compound, space group, method, result
TaVN₂, Cmc2₁, DFT-PBEsol, bulk modulus 356 GPa
ZnAlSiN₃, P2₁, DFT-PBEsol, static permittivity 9.5